{"formula": "MgY2Rh4P3", "sg": "C222, #21", "case": "zirconium atom occupying an yttrium lattice site, 1 in 6", "xc": "HSE06", "substitution energy [eV]": 0.71}
{"formula": "La2W2O9", "sg": "P-1, #2", "case": "selenium atom occupying a tungsten lattice site (5-fold site), 1 in 4", "xc": "HSE06", "substitution energy [eV]": 6.14}
{"formula": "hexagonal close-packed Ru", "case": "yttrium substitutional, 1 in 36", "xc": "MACE-MPA-0 (machine-learned potential)", "substitution energy [eV]": 1.73}
{"formula": "Zr3Zn3N", "sg": "Fd-3m, #227", "case": "gold atom occupying a zinc lattice site (12-fold site), 1 in 12", "xc": "rev-vdW-DF2", "remark": "doubtful: it includes the strain energy of another functional's geometry", "substitution energy [eV]": -0.51}
{"formula": "Sr2Au4InSn3", "sg": "C222, #21", "case": "gallium atom occupying a gold lattice site (site 2 of 3), 1 in 12", "xc": "PET-OMAD-S (machine-learned potential)", "substitution energy [eV]": 0.29}
{"formula": "Ca3VN3", "sg": "Cmcm, #63", "case": "chromium atom occupying a vanadium lattice site, 1 in 4", "xc": "HSE06", "substitution energy [eV]": 1.93}
{"formula": "AgCu4Bi", "sg": "F-43m, #216", "case": "palladium atom occupying a copper lattice site, 1 in 16", "xc": "MACE-MPA-0 (machine-learned potential)", "substitution energy [eV]": -0.59}
{"formula": "AgAl", "sg": "Fd-3m, #227", "case": "germanium atom occupying an aluminum lattice site, 1 in 16", "xc": "r2SCAN", "remark": "doubtful", "substitution energy [eV]": 0.53}